formula; system; theory; remark; thermodynamic charge transition level ε(+2/+1) referenced to the GaN valence band maximum [eV]; thermodynamic charge transition level ε(+2/0) referenced to the GaN valence band maximum [eV]
Ga dangling bond with three N back-bonds plus an added Cl atom near the interface between SiO2 and GaN(1-100); 0.6 Å into the GaN from interface 1; r2SCAN; "one site in one model; one charge is only metastable; a lower structure may be missing; the passivant also bonds to other atoms; its depth differs with its charge; the same calculation in HSE06 missed its lab check"; -0.53; -0.37